Simulation summary

Ge(110), with one H on each top Ge atom, etch step Br2(g) → Br (on a further H) + Br (on the site's own Ge and its neighbour Ge), with the surface's Ge-Ge (the named bond) and Ge-Ge and Ge-H parted, which frees HBr (the first reaction of Br2 near the Ge-Ge back bond of (*Ge)(*GeH)GeBr2; once the site has reacted with 1 HBr), 1.36 nm² cell | transition-state theory on HSE06-D3(BJ)//r²SCAN+rVV10 (remark: r2SCAN+rVV10 missed its lab check on barriers; a lower path may exist; another bond may react more easily) | log10 of the rate of crossing the barrier in s⁻¹ (from the gas at 1 Torr, per free site, 25 °C) 1.6 | log10 of the rate of crossing the barrier in s⁻¹ (from the gas at 1 Torr, per free site, 250 °C) 1.9 | log10 of the rate of crossing the barrier in s⁻¹ (from the gas at 1 Torr, per free site, 600 °C) 2.2 | log10 of the rate constant of crossing the barrier in s⁻¹ (from the adsorbed state, 25 °C) 4.4 | log10 of the rate constant of crossing the barrier in s⁻¹ (from the adsorbed state, 250 °C) 7.9 | log10 of the rate constant of crossing the barrier in s⁻¹ (from the adsorbed state, 600 °C) 9.8
SiH₃Cl(ads) on Si-terminated t-WSi₂(112) (O precoverage = 12.9 nm⁻²), 1.24 nm² cell | r²SCAN+rVV10//rev-vdW-DF2 (remark: the same calculation in rev-vdW-DF2 missed its lab check on clean surfaces; the surface itself rearranges; it may split as it lands; may include a further rebuilding of the surface) | adsorption energy (negative if bound) -0.49 eV